DD-RSH-CAM run on 2H-MoSe2 (space group P63/mmc), interstitial K finished: nearest-neighbor K-Se distance (charge state +1) = 2.76 Å